When polar orthorhombic (Pca21) Hf0.5Zr0.5O2 with Al on 3.12% of the cation sites and H on 1.56% of the anion sites (stress-free, one quasi-random Zr16Hf15AlO63H cell) is calculated with r²SCAN+rVV10 (remark: not checked against measurements), the lattice constant a is 5.249 Å, the lattice constant b is 5.025 Å and the lattice constant c is 5.045 Å.
We ran DFT-LDA on Be/Si co-doped rocksalt AlN with 16.7% Be and 16.7% Si on the cation sites (stress-free, one quasi-random Al32Be8Si8N48 cell) (remark: not checked against measurements) and found that its lattice constant a is 3.951 Å.
When rock salt GaN with Zn on 6.25% of the cation sites and W on 2.08% of the cation sites (stress-free, one quasi-random Ga44Zn3WN48 cell) is calculated with r²SCAN+rVV10 (remark: not checked against measurements), the lattice constant a is 4.224 Å.
When TiO2:Al (rutile, 2 Al_Ti + 1 V_O in 8 f.u.) (lowest arrangement found, (101) film clamped to the lattice of RuO2, space group P1, the ideal rutile cell's axes) is calculated with r²SCAN+rVV10 (remark: not checked against measurements; the film keeps a shear from its dopants' order), the lattice constant a is 4.567 Å, the lattice constant b is 4.467 Å and the lattice constant c is 2.960 Å.
We ran GGA-PBEsol on a (111) superlattice of perovskite CaTiO3 and CaZrO3 (2 and 2 cation planes in turn, stress-free, space group Pc, pseudocubic axes a ≤ b ≤ c) (remark: not checked against measurements) and found that its lattice constant a is 3.891 Å, its lattice constant b is 3.906 Å, its lattice constant c is 3.906 Å, its volume per formula unit is 59.32 Å³, its mean bond angle at the anions that join octahedra is 149.0 degrees and its largest deviation of a cell angle from 90° is 1.6 degrees.
We ran DFT-LDA on layered hexagonal (held flat) Al0.75Sc0.25N with Si on 6.25% of the cation sites and compensating vacancies on 2.08% of the cation sites (clamped to the wurtzite phase's (0001) plane at +1% biaxial strain, one quasi-random Al32Sc12Si3N48 cell) (remark: not checked against measurements) and found that its lattice constant a is 3.226 Å and its lattice constant c is 4.373 Å.
We ran DFT-LDA on an anatase-phase TiO2/ZrO2 superlattice with (100) interfaces (3 and 1 cation planes in turn, stress-free, space group P21/m, the ideal anatase cell's axes) (remark: not checked against measurements) and found that its lattice constant a is 3.785 Å, its lattice constant b is 3.783 Å, its lattice constant c is 9.837 Å, its volume per formula unit is 35.20 Å³ and its largest deviation of a cell angle from 90° is 1.3 degrees.
We ran r²SCAN+rVV10 on polar orthorhombic ZrO2 (Pca2₁) with C on 1.56% of anion sites, charge-compensated by vacancies on 1.56% of O sites (stress-free, Zr32CO62 cell) (remark: not checked against measurements) and found that its lattice constant a is 5.248 Å, its lattice constant b is 5.083 Å and its lattice constant c is 5.105 Å.
We ran r²SCAN on cobalt-doped wurtzite ZnO (33.3% of cation sites) (stress-free, one quasi-random Zn32Co16O48 cell) (remark: not checked against measurements; an electronic state is unsure) and found that its lattice constant a is 3.236 Å and its lattice constant c is 5.209 Å.
We ran GGA-PBEsol on zinc blende Al0.75Sc0.25N with C on 4.17% of the anion sites and O on 4.17% of the anion sites (stress-free, one quasi-random Al36Sc12C2N44O2 cell) (remark: not checked against measurements) and found that its lattice constant a is 4.501 Å.
We ran r²SCAN on rock salt Zn0.67Mg0.33O with Ga on 4.17% of the cation sites and compensating vacancies on 2.08% of the cation sites (stress-free, one quasi-random Zn29Mg16Ga2O48 cell) (remark: not checked against measurements) and found that its lattice constant a is 4.242 Å.
We ran GGA-PBEsol on rock salt Al0.75Sc0.25N with Si on 8.33% of the cation sites and C on 8.33% of the anion sites (stress-free, one quasi-random Al32Sc12Si4C4N44 cell) (remark: not checked against measurements) and found that its lattice constant a is 4.182 Å.